First-principles data

initially bare hexagonal La2O3(0001), after adsorbing 7.5 HBr per nm² (1.20 nm² cell) was studied in r2SCAN+rVV10 (remark: a rebuilt layer, which a real surface needn't reach; from a provisional projection), where its H-O ICOHP (avg.), added H attached to 1 O equals -9.41 eV and its mean H-O bond order (ICOBI) for added H bonded to 1 O equals 0.76.